(11-20) LiPt surface (P-6m2), 8.3 Å thick film by GGA-PBE -> mean density of states in a window of roughly ±0.2 eV centred on E<sub>F</sub> 0.534 states/eV per atom